DFT results

With r2SCANh, we obtain for K4NaLiB2P4 (space group Cm) (at 2 GPa) a threshold energy for strong absorption (10 per micrometer) of 3.115 eV, a reflectance R at λ = 589 nm of 17.48 %, a refractive index at 589 nm of 2.437, an extinction coefficient k at 589 nm of 0.000, a refractive index at 193 nm of 1.935 and an extinction coefficient k at 193 nm of 1.179.
Calculations on GaAgSO (space group #1) (P1 configuration, 55% heteroatomic pairs) with HSE06 (remark: doubtful: a label or description may not fit the structure that was computed) yield a threshold energy for strong absorption (10 per micrometer) of 3.688 eV, a reflectance R at λ = 589 nm of 17.10 %, a refractive index at 589 nm of 2.410, an extinction coefficient k at 589 nm of 0.001, a refractive index at 193 nm of 2.383 and an extinction coefficient k at 193 nm of 1.135.
With HSE06, we obtain for SnHf3Cd4O12 (space group #2) (uniaxially strained by -1.5% along [001]) a threshold energy for strong absorption (10 per micrometer) of 5.041 eV, a reflectance R at λ = 589 nm of 11.91 %, a refractive index at 589 nm of 2.054, an extinction coefficient k at 589 nm of 0.000, a refractive index at 193 nm of 2.554 and an extinction coefficient k at 193 nm of 0.431.
With GW (G0W0@PBEsol), we obtain for Sn2Al2AgLiSe8 (space group #44) (uniaxially strained by +1% along [001]) a threshold energy for strong absorption (10 per micrometer) of 2.692 eV, a reflectance R at λ = 589 nm of 24.58 %, a refractive index at 589 nm of 2.920, an extinction coefficient k at 589 nm of 0.347, a refractive index at 193 nm of 2.090 and an extinction coefficient k at 193 nm of 2.301.
With MS2, we obtain for SnK2SeTe (space group #11) (remark: doubtful) a threshold energy for strong absorption (10 per micrometer) of 1.443 eV and a reflectance R at λ = 589 nm of 18.80 %.
With HSE06, we obtain for Ag2GaAsSe4 (space group I-4) a threshold energy for strong absorption (10 per micrometer) of 1.849 eV, a reflectance R at λ = 589 nm of 35.51 %, a refractive index at 589 nm of 3.260, an extinction coefficient k at 589 nm of 1.440, a refractive index at 193 nm of 2.013 and an extinction coefficient k at 193 nm of 1.549.
With r2SCAN, we obtain for NbHf2AlO8 (space group #119) (-1.6% (001) biaxial strain) a threshold energy for strong absorption (10 per micrometer) of 4.413 eV, a reflectance R at λ = 589 nm of 13.46 %, a refractive index at 589 nm of 2.159, an extinction coefficient k at 589 nm of 0.000, a refractive index at 193 nm of 2.656 and an extinction coefficient k at 193 nm of 0.720.
As measured, unstrained SiC (trigonal) has a refractive index of 2.654 (293 K). With r2SCAN, we obtain for SiC (space group #156) (uniaxially strained by -2% along [1-100]) a threshold energy for strong absorption (10 per micrometer) of 5.075 eV, a reflectance R at λ = 589 nm of 20.27 %, a refractive index at 589 nm of 2.638, an extinction coefficient k at 589 nm of 0.000, a refractive index at 193 nm of 3.857 and an extinction coefficient k at 193 nm of 1.132.
Calculations on CuC2N3 (space group Cmcm) (+3.6% shear strain between [001] and [100]) with r2SCAN yield a threshold energy for strong absorption (10 per micrometer) of 2.784 eV, a reflectance R at λ = 589 nm of 17.55 %, a refractive index at 589 nm of 2.442, an extinction coefficient k at 589 nm of 0.000, a refractive index at 193 nm of 1.603 and an extinction coefficient k at 193 nm of 1.150.
Calculations on CuOsC5N6O (space group #107) with SOGGA11 yield a threshold energy for strong absorption (10 per micrometer) of 3.039 eV, a reflectance R at λ = 589 nm of 10.95 %, a refractive index at 589 nm of 1.989, an extinction coefficient k at 589 nm of 0.028, a refractive index at 193 nm of 1.438 and an extinction coefficient k at 193 nm of 0.702.
In experiments on LaSF (P4/nmm), the refractive index is 2.06 (tetragonal, PbFCl type, least principal value, immersion). Calculations on PbFCl-type LaSF with PBEsol yield a threshold energy for strong absorption (10 per micrometer) of 3.413 eV, a reflectance R at λ = 589 nm of 21.66 %, a refractive index at 589 nm of 2.741, an extinction coefficient k at 589 nm of 0.023, a refractive index at 193 nm of 2.698 and an extinction coefficient k at 193 nm of 2.061.
Calculations on OsKF6 (space group #148) with SOGGA yield a threshold energy for strong absorption (10 per micrometer) of 4.165 eV, a reflectance R at λ = 589 nm of 7.664 %, a refractive index at 589 nm of 1.766, an extinction coefficient k at 589 nm of 0.000, a refractive index at 193 nm of 1.489 and an extinction coefficient k at 193 nm of 0.004.
Calculations on orthorhombic SiS2 (biaxially strained by -4.5% in the (010) plane, cell otherwise fixed) with RS-DDH (remark: doubtful: the result may owe much to the strain of another method's geometry) yield a threshold energy for strong absorption (10 per micrometer) of 5.791 eV, a reflectance R at λ = 589 nm of 12.90 %, a refractive index at 589 nm of 2.121, a refractive index at 193 nm of 2.755 and an extinction coefficient k at 193 nm of 0.345.
Calculations on P4Se2S3 (space group #15) (lattice fixed to that of As4Se2S3) with r2SCAN-L yield a threshold energy for strong absorption (10 per micrometer) of 1.525 eV, a reflectance R at λ = 589 nm of 28.66 %, a refractive index at 589 nm of 3.115, a refractive index at 193 nm of 2.089 and an extinction coefficient k at 193 nm of 1.360.
Calculations on CsICl6 (space group R-3) (-4.5% biaxial strain in the (0001) plane, other dimensions held) with HSE06 yield a threshold energy for strong absorption (10 per micrometer) of 3.330 eV, a reflectance R at λ = 589 nm of 14.58 %, a refractive index at 589 nm of 2.235, an extinction coefficient k at 589 nm of 0.000, a refractive index at 193 nm of 0.597 and an extinction coefficient k at 193 nm of 1.813.
Calculations on stillwellite-type BaBPO5 with r2SCAN yield a threshold energy for strong absorption (10 per micrometer) of 7.714 eV, a reflectance R at λ = 589 nm of 6.550 %, a refractive index at 589 nm of 1.688, an extinction coefficient k at 589 nm of 0.000, a refractive index at 193 nm of 1.887 and an extinction coefficient k at 193 nm of 0.000.
With PBEsol0, we obtain for SnSr2O4 (space group #138) (uniaxially strained by -0.5% along [001]) a threshold energy for strong absorption (10 per micrometer) of 6.142 eV, a reflectance R at λ = 589 nm of 8.391 %, a refractive index at 589 nm of 1.816, an extinction coefficient k at 589 nm of 0.000, a refractive index at 193 nm of 2.168 and an extinction coefficient k at 193 nm of 0.205.
Experiment gives unstrained WSi2 (C11b, I4/mmm) a refractive index of 3.369 (single crystal, at 400 nm, along c, reflectivity and ellipsometry). Calculations on hexagonal WSi2 (uniaxially strained by +2% along [0001]) with M06-2X yield a threshold energy for strong absorption (10 per micrometer) of 3.513 eV, a reflectance R at λ = 589 nm of 37.58 %, a refractive index at 589 nm of 4.168, an extinction coefficient k at 589 nm of 0.000, a refractive index at 193 nm of 4.242 and an extinction coefficient k at 193 nm of 2.454.
As measured, N2 (solid) at ambient pressure has a refractive index of 1.22 (at 488 nm, 60 K). With M06-SX, we obtain for N (space group #20) (under 2 GPa pressure) a threshold energy for strong absorption (10 per micrometer) of 10.64 eV, a reflectance R at λ = 589 nm of 3.141 %, a refractive index at 589 nm of 1.431, an extinction coefficient k at 589 nm of 0.000, a refractive index at 193 nm of 1.508 and an extinction coefficient k at 193 nm of 0.000.
Calculations on AlInIr2Ti2Mg2 (space group #115) (-0.5% (001) biaxial strain) with HSE06 yield a threshold energy for strong absorption (10 per micrometer) of 1.937 eV, a reflectance R at λ = 589 nm of 49.56 %, a refractive index at 589 nm of 5.563, an extinction coefficient k at 589 nm of 1.020, a refractive index at 193 nm of 2.010 and an extinction coefficient k at 193 nm of 2.710.
Experimentally, unstrained MoO3 (Pnma) has a refractive index of 2.3. With rev-vdW-DF2, we obtain for MoO3-II (-0.5% (001) biaxial strain) a threshold energy for strong absorption (10 per micrometer) of 2.931 eV, a reflectance R at λ = 589 nm of 23.55 %, a refractive index at 589 nm of 2.885, an extinction coefficient k at 589 nm of 0.000, a refractive index at 193 nm of 1.788 and an extinction coefficient k at 193 nm of 0.992.
Calculations on zinc blende MgTe (uniaxially strained by -3% along [111]) with TASK yield a threshold energy for strong absorption (10 per micrometer) of 5.455 eV, a reflectance R at λ = 589 nm of 12.12 %, a refractive index at 589 nm of 2.068, an extinction coefficient k at 589 nm of 0.000, a refractive index at 193 nm of 3.336 and an extinction coefficient k at 193 nm of 2.104.
With r2SCAN, we obtain for YAgS2O8 (space group #12) a threshold energy for strong absorption (10 per micrometer) of 6.349 eV, a reflectance R at λ = 589 nm of 6.263 %, a refractive index at 589 nm of 1.668, an extinction coefficient k at 589 nm of 0.000, a refractive index at 193 nm of 2.053 and an extinction coefficient k at 193 nm of 0.174.
With HSE06, we obtain for ZnSr2PSb (space group #36) (under 4 GPa pressure) a threshold energy for strong absorption (10 per micrometer) of 2.209 eV, a reflectance R at λ = 589 nm of 32.57 %, a refractive index at 589 nm of 3.610, an extinction coefficient k at 589 nm of 0.402, a refractive index at 193 nm of 1.368 and an extinction coefficient k at 193 nm of 2.051.